First-principles data

formula	case	functional	remark	result
gaseous RuH(PF3)4	name: hydridotetrakis(trifluorophosphine)ruthenium	binary-encounter-Bethe (BEB) theory on Hartree-Fock orbitals with an ωB97M-V threshold	not checked against measurements; Hartree-Fock's electronic state may differ from DFT's	electron-impact total ionization cross section (TICS) at 70 eV 21.9 Å²; electron-impact total ionization cross section (TICS) at 100 eV 23.5 Å²; electron-impact total ionization cross section (TICS) at 200 eV 21.6 Å²; electron-impact total ionization cross section (TICS) at 500 eV 14.2 Å²; electron-impact total ionization cross section (TICS) at 1000 eV 9.06 Å²
the reaction Ru(cyclo[C(CHCH3)CHCHCHCH])* → Ru* + cyclo[C(CHCH3)CHCHCHCH]* on Al-terminated RuAl(100)	-	harmonic transition-state theory on RPBE//rev-vdW-DF2	DFT didn't follow the whole path; the saddle is mainly another motion than the bond's breaking	log10 of the rate constant of the forward reaction in s⁻¹ at 200 °C 0.8; log10 of the rate constant of the forward reaction in s⁻¹ at 300 °C 2.9; log10 of the rate constant of the forward reaction in s⁻¹ at 400 °C 4.5; common logarithm of the rate constant of the back reaction in s⁻¹ per site, at 300 °C and unit coverages 7.1